Calculations on LaBi2O4Cl (space group P4/mmm) (+1% biaxial strain in (001), no Poisson relaxation) with r2SCAN meta-GGA yield a hole mass (harmonic mean over directions) of 1.105 m_e, a median energy of the optical transitions of 6.601 eV, an energy relative to the unstrained cell of 2.242 meV/atom and a mean in-plane stress, positive in tension of 2.295 GPa.

With SevenNet-0 (machine-learned potential), we obtain for LiTiPb2O6 (space group R3) a lowest optical phonon at the zone centre (negative if imaginary) of 88.05 cm⁻¹.

Calculations on Fe2Au5Si (space group Pbam) with PBEsol+DMFT (remark: not the ground state) yield a largest lasting moment of a d shell in the paramagnet of 2.798 μB and a largest instantaneous moment of a d shell of 2.885 μB.

Calculations on In3Al2PSb4 (space group C2) (+3% biaxial strain in the (001) plane, other dimensions held) with HSE06 hybrid DFT yield a computed band gap of 0.63 eV.

Calculations on CuCd2GaS4 (space group Pmn21) with r2SCAN meta-GGA (remark: doubtful) yield an extinction coefficient at 589 nm of 0.159.

With r2SCAN meta-GGA, we obtain for MgCdSeTe (space group R3m) (+2% equibiaxial strain in (10-10)) a volume of 31.4 Å³/atom.

Calculations on Mn2CP2O2 (space group C2/m) with HSE06 hybrid DFT yield a largest spin moment on one atom of 3.996 μB.

Calculations on Fe4RhGa5 (space group P4/mmm) with DFT (PBEsol) yield a formation energy of -0.26 eV/atom.

Calculations on Ba3GeO4 (space group P4/mmm) with MACE-MPA-0 (machine-learned potential) (remark: without LO-TO splitting) yield a highest zone-center phonon frequency of 491 cm-1.

Calculations on B19 WIr with r2SCAN meta-GGA yield a formation energy of -0.30 eV/atom.

With HSE06 hybrid DFT, we obtain for MnCr2SiSe6 (space group R3) a lattice constant a of 6.410 Å, a lattice constant c of 17.29 Å, a density of 5.351 g/cm³, a mean distance to the nearest neighbour of 2.490 Å, a shortest distance from Mn to its first shell of neighbours of 2.588 Å and a longest distance from Mn to its first shell of neighbours of 2.743 Å.

Calculations on Hf4ZrS8Te2 (space group P3m1) with rVV10 yield a volume of 24.4 Å³/atom.